freestanding (101)-oriented ZrO2 thin film 8 cation layers thick, cut from the ferroelectric orthorhombic Pca2_1 phase, bulk polarization along c, 1×2 supercell, F⁻ bound to the positive termination and F in place of O on the negative one, 3 of each per 74 Å² cell by r²SCAN+rVV10 (remark: not checked against measurements) → mean bond length of F bound to 1 cation (at the polarization's negative face) 1.93 Å, mean Bader charge of F bound to 1 cation (at the polarization's negative face) -0.72 e, ⟨d_M–F⟩ for μ_2-F at the negative polar surface 2.20 Å, average Bader charge of 2-fold cation-coordinated fluorine at the negatively polarized surface -0.79 e, ⟨d_M–O⟩ for μ_2-O at the negative polar surface 2.00 Å, average Bader charge of 2-fold cation-coordinated oxygen at the negatively polarized surface -1.26 e
alpha-MoSi2 (space group I4/mmm), Ag on Mo's site by PBEsol (remark: not checked against measurements) → ΔE_f at a hydrostatic volume change ΔV/V_0 = -1.5% 116 meV, ΔE_f at a hydrostatic volume change ΔV/V_0 = +1.5% -118 meV, change in defect formation energy at -2% biaxial strain in the (001) plane 293 meV, change in defect formation energy at +2% biaxial strain in the (001) plane -356 meV, formation energy relative to the unstrained crystal at -1% strain under [100] uniaxial stress 52 meV, formation energy relative to the unstrained crystal at +1% strain under [100] uniaxial stress -69 meV